ωB97X-D3(BJ) predicts that the transition state of the gas-phase addition Mo((CH3)3CN)2(N(CH3)2)2 + CH3OH → Mo((CH3)3CNH)((CH3)3CN)(N(CH3)2)2(CH3O) (singlet PES) has a H-O distance (breaking bond) of 1.23 Å, a H-O Mayer bond order (breaking bond) of 0.46, a Mo-O distance (forming bond) of 2.36 Å, a Mo-O Mayer bond order (forming bond) of 0.44, a H-N distance (forming bond) of 1.25 Å and a H-N Mayer bond order (forming bond) of 0.43.
ωB97X-D3(BJ) predicts that the transition state of the gas-phase protolysis MoO2(acac)2 + CH3CH(CH3)OH → MoO2(CH3CH(CH3)O)(acac) + Hacac (singlet path; Hacac: acetylacetone (enol), acac: acetylacetonate) has a H-O distance (forming bond) of 1.22 Å and a H-O Mayer bond order (forming bond) of 0.53.